Calculated properties

Compound	Symmetry	System	Functional	Result	lab value
InSn₂TaO₈	C2/m	-	r2SCAN meta-GGA	mass density 7.50 g cm⁻³; energy relative to competing phases 28 meV per atom; atomisation energy per atom 5.52 eV atom⁻¹	-
L12 YPt₃	Pm3̄m	-	DFT (PBE)	mass density 15.98 g cm⁻³; atomisation energy per atom 6.19 eV atom⁻¹; density of states at the Fermi level 0.80 per eV per atom	-
Ba₃(BO₃)As	P6₃/mmc	-	r2SCAN+rVV10	mass density 4.99 g cm⁻³; energy relative to competing phases -43 meV per atom; atomisation energy per atom 5.65 eV atom⁻¹	-
BaAu₂Ge₂	I4/mmm	-	DFT (PBE)	mass density 9.57 g cm⁻³; energy relative to competing phases 8 meV per atom; atomisation energy per atom 3.60 eV atom⁻¹; density of states at the Fermi level 0.38 per eV per atom	-
HfSi₃	Cmcm	-	r2SCAN meta-GGA	mass density 6.76 g cm⁻³; energy relative to competing phases 117 meV per atom; atomisation energy per atom 5.40 eV atom⁻¹; density of states at the Fermi level 0.23 per eV per atom	-
alpha-lanthanum metaborate	-	-	r2SCAN meta-GGA	mass density 4.20 g cm⁻³; atomisation energy per atom 6.93 eV atom⁻¹	density = 4.219 g/cm³ (single crystal, calculated from X-ray cell)
RaPdP	P2₁/c	-	DFT (PBEsol)	mass density 7.87 g cm⁻³	-
CaPd3	P-4m2	-	r2SCAN meta-GGA	mass density 8.29 g cm⁻³; energy relative to competing phases 21 meV per atom; atomisation energy per atom 4.15 eV atom⁻¹; density of states at the Fermi level 0.47 per eV per atom	-
ZrGeTe	I4/mmm	-	r2SCAN+rVV10	mass density 7.45 g cm⁻³; energy relative to competing phases 84 meV per atom; atomisation energy per atom 5.02 eV atom⁻¹; density of states at the Fermi level 0.21 per eV per atom	ZrGeTe (tetragonal, P4/nmm): density = 7.66 g/cm³ (X-ray density)
CdZnSe₂	P4̄m2	-	r2SCAN+rVV10	mass density 5.88 g cm⁻³; energy relative to competing phases 233 meV per atom; atomisation energy per atom 2.65 eV atom⁻¹	-
ReRh₂Ir	I4/mmm	-	r2SCAN meta-GGA	mass density 17.32 g cm⁻³; atomisation energy per atom 6.44 eV atom⁻¹; density of states at the Fermi level 1.248 per eV per atom	-
orthorhombic germanium monoselenide	-	-	r2SCAN+D4	mass density 5.25 g cm⁻³; energy relative to competing phases 18 meV per atom	density = 5.6 g/cm³ (orthorhombic, 298 K)
La₄C₂Br₅	Immm	-	r2SCAN+rVV10	mass density 5.43 g cm⁻³; energy relative to competing phases -20 meV per atom; atomisation energy per atom 5.31 eV atom⁻¹; density of states at the Fermi level 0.18 per eV per atom	-
La₃Mg₄Ge₄	Immm	-	r2SCAN meta-GGA	mass density 5.07 g cm⁻³; atomisation energy per atom 3.78 eV atom⁻¹; density of states at the Fermi level 0.291 per eV per atom	-
HoNiTe₂	P3̄m1	-	r2SCAN meta-GGA	mass density 7.30 g cm⁻³; energy relative to competing phases 180 meV per atom; density of states at the Fermi level 0.33 per eV per atom	-
Cd(IO3)2	Cmc21	-	r2SCAN+rVV10	mass density 5.80 g cm⁻³; energy relative to competing phases 43 meV per atom; atomisation energy per atom 2.98 eV atom⁻¹	Cd(IO3)2 (phase not stated): density = 6.43 g/cm³ (298 K)
Na₁₆WMo₇O₃₂	P4̄3m	-	r2SCAN meta-GGA	mass density 3.86 g cm⁻³; energy relative to competing phases 0 meV per atom; atomisation energy per atom 5.03 eV atom⁻¹	-
CsCl-type rubidium hydride	-	-	r2SCAN meta-GGA	mass density 3.16 g cm⁻³; energy relative to competing phases 36 meV per atom; atomisation energy per atom 1.76 eV atom⁻¹	RbH (Fm-3m): cohesive energy = 1.82 eV per atom; RbH (rock salt, Fm-3m): density = 2.59 g/cm³ (X-ray density)
BaAuP	Cmcm	-	r2SCAN+rVV10	mass density 7.42 g cm⁻³; energy relative to competing phases 49 meV per atom; atomisation energy per atom 4.19 eV atom⁻¹	-
K5AlS4	I222	-	r2SCAN meta-GGA	mass density 1.83 g cm⁻³; energy relative to competing phases 22 meV per atom; atomisation energy per atom 3.37 eV atom⁻¹	-
MoTeO₆	R3̄	-	r2SCAN meta-GGA	mass density 5.50 g cm⁻³; energy relative to competing phases 56 meV per atom; atomisation energy per atom 4.56 eV atom⁻¹	-
hafnium germanate	I4₁/amd	-	r2SCAN meta-GGA	mass density 7.52 g cm⁻³; energy relative to competing phases 23 meV per atom; atomisation energy per atom 6.40 eV atom⁻¹	-
Ho4Ru4Ir4Si8H	Fmm2	no spin	r2SCAN meta-GGA	mass density 10.43 g cm⁻³; density of states at the Fermi level 0.267 per eV per atom	-
K₂SrBr₃Cl	P4̄	-	r2SCAN meta-GGA	mass density 3.31 g cm⁻³; atomisation energy per atom 3.50 eV atom⁻¹	-
CaTm2S4	Imma	-	r2SCAN meta-GGA	mass density 4.93 g cm⁻³; energy relative to competing phases 28 meV per atom	CaTm2S4 (orthorhombic, Pnma): density = 5.25 g/cm³
BC₂N	R3m	-	r2SCAN meta-GGA	mass density 3.49 g cm⁻³; energy relative to competing phases 286 meV per atom	-
ZnTa2O6	P-31m	-	r2SCAN meta-GGA	mass density 8.34 g cm⁻³; atomisation energy per atom 6.52 eV atom⁻¹	-
La₃Mg₃Ni₂Al	P6̄2m	-	r2SCAN meta-GGA	mass density 4.99 g cm⁻³; energy relative to competing phases 87 meV per atom; atomisation energy per atom 3.53 eV atom⁻¹; density of states at the Fermi level 0.57 per eV per atom	-
Na2O2	P63/mmc	-	r2SCAN meta-GGA	mass density 2.65 g cm⁻³; energy relative to competing phases 15 meV per atom; atomisation energy per atom 3.14 eV atom⁻¹	Na2O2 (hexagonal, P-62m): density = 2.6 g/cm³
AcCuSn	P6₃/mmc	-	r2SCAN meta-GGA	mass density 8.27 g cm⁻³; energy relative to competing phases -40 meV per atom; atomisation energy per atom 4.19 eV atom⁻¹; density of states at the Fermi level 0.18 per eV per atom	-
TaO(AsO₄)	P4/n	-	r2SCAN meta-GGA	mass density 6.43 g cm⁻³; energy relative to competing phases 6 meV per atom; atomisation energy per atom 5.79 eV atom⁻¹	-
Ti₃Nb₂Ga₃	P6₃/mcm	-	r2SCAN meta-GGA	mass density 6.61 g cm⁻³; atomisation energy per atom 4.85 eV atom⁻¹; density of states at the Fermi level 0.32 per eV per atom	-